Computed values

At the r²SCAN level, F trapped at a vacancy of Si in titanium disilicide (Cmcm) (lowest-energy Si site, F coordinated by 3 Ti and 3 Si) shows a shortest F-Ti distance of 2.11 Å, a shortest F-Si distance of 2.56 Å and a distance of F from the nearest ideal Si site (a vacated one) of 0.92 Å.